Computed values

PBEsol run on Si: the Si(001) surface with 1 B, 1 Ge and 1 Si added, structure 10c047 finished: energy relative to the initial configuration = -1.40 eV